Simulation summary

DFT-r2SCAN run on cubic Ni6Ce6P17 (#217) finished: electric field gradient (EFG) Vzz at nickel nuclei = -3.30 ×10²¹ V/m², electric field gradient asymmetry η at the nickel nucleus = 0.02, absolute value of eQV_zz/h at the nickel nucleus = 12.9 MHz, highest NQR transition frequency for Ni = 6.46 MHz
DFT-r2SCAN run on tetragonal AlCu5P (#123) finished: L* (CIELAB colour) = 78, CIE 1976 a* coordinate = 3, b* value = 7, CIELAB chroma C* = 7
DFT-r2SCAN run on orthorhombic Pt5Rh2Fe (#69) finished: enthalpy of formation = -0.1 eV/atom
r2SCAN + SOC run on orthorhombic SnMgAsP (#24) finished: r²SCAN energy gap with spin-orbit interaction = 1.38 eV
DFT-r2SCAN run on tetragonal Cu2Te2O5Br2 (#81) finished: modulus of elasticity in shear = 18.7 GPa, Young's modulus (Y) = 47.1 GPa, Poisson's coefficient ν = 0.26, ρ = 5.18 g/cm3, bulk modulus B = 28.2 GPa, elastic anisotropy index Aᵁ = 1.4
r2SCAN+rVV10 run on Cu(BF4)2 (C2/m) finished: single-crystal elastic constant C46 = -3.0 GPa
r2SCAN+rVV10 shifted to the HSE06 gap run on triclinic InHg2CsCl4 (#1) finished: RI at 589 nm (18° from the c axis) = 1.98, refractive index at 589 nm in a direction 27° from the b axis = 2.02, refractive index at 589 nm for light polarized at 4° to a = 2.20
r2SCAN+rVV10 run on tetragonal Ca2Sr2SbAsO (#107) finished: absolute value of eQV_zz/h at the antimony nucleus = 8.62 MHz, highest NQR transition frequency for Sb = 2.59 MHz, electric field gradient (EFG) Vzz at arsenic nuclei = -1.10 ×10²¹ V/m², electric field gradient asymmetry η at the arsenic nucleus = 0.00, absolute value of eQV_zz/h at the arsenic nucleus = 8.30 MHz, highest NQR transition frequency for As = 4.15 MHz
DFT-r2SCAN run on Ag2Zn3Al2 (C2/m) finished: number of electrons in occupied 4d states per Ag atom = 9.8, occupied Ag 4d band center relative to the Fermi level = -5.46 eV, number of electrons in occupied 3d states per Zn atom = 10, occupied Zn 3d band center relative to the Fermi level = -7.92 eV, number of electrons in occupied 3p states per Al atom = 2.9, occupied Al 3p band center relative to the Fermi level = -4.21 eV
DFT-r2SCAN run on tetragonal Al3TiHf12 (#123) finished: Re εr at 633 nm wavelength = -3.7, ε2 at 633 nm = 24
DFT-r2SCAN run on VFeRh14 (P4/mmm) finished: partial DOS of V 3d states at EF per eV and V atom = 0.83, partial DOS of Fe 3d states at EF per eV and Fe atom = 0.54, partial DOS of Rh 4d states at EF per eV and Rh atom = 1.08
DFT-r2SCAN run on Sn6NbOF15 (Cc) finished: electric field gradient (EFG) Vzz at niobium nuclei = -5.78 ×10²¹ V/m², electric field gradient asymmetry η at the niobium nucleus = 0.18, absolute value of eQV_zz/h at the niobium nucleus = 44.7 MHz, highest NQR transition frequency for Nb = 7.43 MHz, electric field gradient (EFG) Vzz at oxygen nuclei = -2.77 ×10²¹ V/m², electric field gradient asymmetry η at the oxygen nucleus = 0.84
DFT-r2SCAN run on monoclinic Sn3CoLa3 (#12) finished: partial DOS of La 5d states at EF per eV and La atom = 0.50, partial DOS of La 4f states at EF per eV and La atom = 0.042, partial DOS of Co 3d states at EF per eV and Co atom = 0.29, partial DOS of Sn 5s states at EF per eV and Sn atom = 0.010, partial DOS of Sn 5p states at EF per eV and Sn atom = 0.16
DFT-r2SCAN run on monoclinic ZrCa2Na3O6 (#12) finished: volume per atom = 13 Å³/atom
DFT-r2SCAN run on orthorhombic GaScGe (#65) finished: reflectance (λ = 450 nm) = 58 %, reflectance (λ = 550 nm) = 58 %, reflectance (λ = 633 nm) = 62 %, reflectance (λ = 650 nm) = 62 %
r2SCAN+rVV10 run on tetragonal CoK5O2S (#123) finished: number of electrons in occupied 3p states per K atom = 5.9, VBM-referenced center of mass of the occupied K 3p partial DOS = -14.93 eV, number of electrons in occupied 3d states per Co atom = 7.5, VBM-referenced center of mass of the occupied Co 3d partial DOS = -1.79 eV, number of electrons in occupied 2p states per O atom = 5.2, VBM-referenced center of mass of the occupied O 2p partial DOS = -3.67 eV